Computed values

monoclinic Al2CuSe3I (Cm), P = 2 GPa by DFT-PBEsol => lowest zone-center optical phonon frequency (negative if imaginary) 36.73 1/cm
tetragonal InZnAg2 (I-4m2) by MACE-MPA-0 (machine-learned potential) => lowest zone-center optical phonon frequency (negative if imaginary) 67.40 1/cm
orthorhombic BaSi (Cmcm) by DFT-PBEsol => lowest zone-center optical phonon frequency (negative if imaginary) 74.09 1/cm
monoclinic YSc5N6 (P2/m) by DFT-r2SCAN => lowest zone-center optical phonon frequency (negative if imaginary) 160.0 1/cm
orthorhombic Hf4CN (Cmmm) by DFT-PBEsol => lowest zone-center optical phonon frequency (negative if imaginary) 45.10 1/cm, electron-phonon coupling constant λ 0.339, mean free path of electrons at 300 K 6.321 nm
hexagonal Ag3Ti (P63/mmc), +2% biaxial strain in (0001), no Poisson relaxation by EAM (force field) => lowest zone-center optical phonon frequency (negative if imaginary) 61.04 1/cm
hexagonal Ag3Pt2Sr (P6/mmm) by DFT-HSE06 => lowest zone-center optical phonon frequency (negative if imaginary) 52.00 1/cm
hexagonal Ti4C2GeAl (P-6m2) by DFT-PBEsol => lowest zone-center optical phonon frequency (negative if imaginary) 104.1 1/cm, ρ_ph(300 K) in the ab plane 14.33 micro-ohm cm, phonon-limited electrical resistivity ρ_c at 300 K 27.13 micro-ohm cm, electron-phonon coupling constant λ 0.214, mean free path of electrons at 300 K 10.92 nm
hexagonal Rh3MgB (P63/mmc) by PET-OMAD-S (machine-learned potential) => lowest zone-center optical phonon frequency (negative if imaginary) 95.90 1/cm
WC-type ZrS, +2% biaxial strain parallel to (10-10) by GFN1-xTB (tight binding) => lowest zone-center optical phonon frequency (negative if imaginary) 153.5 1/cm
monoclinic AlCoSi (P21/m) by DFT-HSE06 => lowest zone-center optical phonon frequency (negative if imaginary) 187.7 1/cm
Ru2Pt3Ag (P4/mmm), on the lattice of Ru2Ni3Ag by MACE-MPA-0 (machine-learned potential) => lowest zone-center optical phonon frequency (negative if imaginary) 93.10 1/cm
Pd3AgCu2 (P-3m1), +3.6% shear strain between [11-20] and [0001] by DFT-r2SCAN => lowest zone-center optical phonon frequency (negative if imaginary) 43.43 1/cm
rhombohedral Ti2Se3 (R-3c) by GFN1-xTB (tight binding) => lowest zone-center optical phonon frequency (negative if imaginary) 93.23 1/cm
tetragonal Bi3O4Cl (P4/mmm), in the Bi3O4Br lattice by DFT-PBEsol => lowest zone-center optical phonon frequency (negative if imaginary) 50.70 1/cm, ⟨ε_∞⟩ 6.296, mean long-wavelength refractive index 2.509, birefringence (n_e − n_o) -0.180
trigonal Ta3NbCN3 (P3m1) by DFT-PBEsol => lowest zone-center optical phonon frequency (negative if imaginary) 99.56 1/cm, ρ_ph(300 K) in the ab plane 15.00 micro-ohm cm, phonon-limited electrical resistivity ρ_c at 300 K 121.7 micro-ohm cm, electron-phonon coupling constant λ 0.238, mean free path of electrons at 300 K 8.222 nm